Calculated properties

formula & space group & system & theory & result \\
\hline
Si & - & nearest-neighbor $\mathrm{As_{Si}}$–$\mathrm{Sn_{Si}}$ pair & DFT-HSE06 & E$_{b}$ for $\mathrm{As_{Si}}$ (q = +1) + $\mathrm{Sn_{Si}}$ (q = 0) ⇌ ($\mathrm{As_{Si}}$–$\mathrm{Sn_{Si}}$) (q = +1) (energy cost of separating the pair) 0.14 eV \\
V$_{2}$Ti$_{3}$O$_{9}$(20-1) surface & C2/c, No. 15 & terminated by O over Ti, O, O, O, Ti, O, V$_{2}$O, O, Ti, O, O, O, Ti, O, O and O and, on the other side, terminated by O over TiO, O and V$_{2}$O & r2SCAN+U & average surface energy of the two slab faces 1.33 J/m^2; occupied surface-state energy relative to the VBM 0.24 eV; mean direction-averaged surface stress (tensile positive) 0.7 N/m \\